Computed values

PW91 run on cubic strontium chloride, (111) surface, slab thickness = 8.0 Å (remark: doubtful: it includes the strain energy of another functional's geometry) finished: surface energy = 0.13 J/m2
PBE+D3(BJ) run on HfSn2S5Se [P3m1], P substituting for Se, 1 in 4 (remark: doubtful: the moment doesn't fit the electron count, so bands are partly filled on this k-mesh) finished: total magnetic moment per cell = 0.778 μ_B, largest local spin magnetic moment μ_spin = 0.203 μ_B
r2SCAN run on Mg2ZnPd [Fm-3m], (110) surface, 6.9 Å film finished: workfunction = 3.99 eV
PBE run on AlB₂P₃ [P3m1], (112̄0) surface, slab thickness = 6.8 Å finished: mean distance to the closest neighbouring atom = 2.002 angstrom, slab thickness d between the centres of the outermost atoms = 6.236 angstrom, minimum distance between any two atoms = 1.906 angstrom
PBEsol run on HfMoO₅ [Cm], (010) surface, slab thickness = 5.7 Å finished: surface energy = 0.39 J/m2
PBE run on MgZn₃S₄ [Pmm2], point defect P_S (next to 2 Mg and 2 Zn), 25% P doping, +3% biaxial strain in the (001) plane finished: lattice parameter along the a axis = 4.009 angstrom, b-axis length = 8.027 angstrom, c = 5.404 angstrom, mean distance between the dopant and its 4 nearest neighbours = 2.478 angstrom, relative change in mean atomic volume = 1.969 %
PBEsol run on Fe₃Co₂ [Fmmm], (010) surface, slab thickness = 7.9 Å finished: workfunction = 4.97 eV
MACE-MPA-0 (machine-learned potential) run on Ge₃Si₃N₈ [C2] finished: bulk elastic modulus = 210 GPa
PET-OMAD-S (machine-learned potential) run on TiCuAl₄ [I4/mmm] finished: elastic stiffness coefficient c44 = 51.07 GPa
LDA run on rhombohedral bismuth(III) selenide, 2D form, 2L finished: cleavage energy E_cl = 0.29 J/m2
revTPSS run on Cs₂PdHgI₅Cl [Fmm2] finished: calculated band gap = 1.24 eV
r2SCAN run on Ag₄SeTe [Pc], (010) surface, slab thickness = 4.3 Å finished: CBM depth below vacuum = 3.67 eV
PBEsol run on nickel diarsenide [C2/c] (remark: without LO-TO splitting) finished: highest-frequency Γ mode without LO–TO splitting = 323 cm⁻¹
PBE run on HfZrPtS₆, neutral point defect S_Pt in a sheet, 36-atom supercell (remark: doubtful) finished: IP = 6.37 eV
r2SCAN run on Li₂ZrTeO₆ [R3], point defect Nb_Te, on 1 of 4 sublattice sites finished: total magnetic moment per cell = 0.999 μ_B, largest local spin magnetic moment μ_spin = 0.179 μ_B
PBE run on GeSiO₄ [C222₁] finished: E_form = -2.12 eV atom⁻¹
PBEsol run on aluminum nitride, (101̄0) surface, slab thickness = 10.8 Å finished: CBM depth below vacuum = 3.07 eV [expt.: AlN (P63mc): electron affinity 1.9 eV]
PBEsol run on Fe3Sn, (0001) film, about 8 Å thick, with Si for the outermost Sn finished: net spin moment = 1.67 Bohr magnetons per atom
PET-OMat-S (machine-learned potential) run on ScAg2 [I4/mmm], (001) surface, 4.5 Å film finished: surface energy = 1.09 J/m2
PBEsol+D3(BJ) run on BiSbTe3 [R3m], sheet, 2 layers (remark: doubtful) finished: IP = 4.91 eV
rVV10 run on Hg3S2Te [P3m1], Mn substituting for Hg (next to 3 S and 1 Te), 1 in 12 (remark: doubtful: the moment doesn't fit the electron count, so bands are partly filled on this k-mesh) finished: total magnetic moment per cell = 4.788 μ_B, largest local spin magnetic moment μ_spin = 4.154 μ_B
MACE-MPA-0 (machine-learned potential) run on GeSi₅ [C2/m] finished: average volume per atom = 20.9 Å³ per atom
r2SCAN run on cubic cadmium selenide [F4̄3m], (110) surface, slab thickness = 11.0 Å finished: IP = 5.95 eV [expt.: CdSe (wurtzite, P63mc): ionisation energy 6.62 eV ((110) face, photothreshold)]
WC run on Na₆MnTe₄ [P6₃mc] finished: calculated largest E_g near the Fermi energy = 1.370 eV, calculated HOMO-LUMO gap = 1.370 eV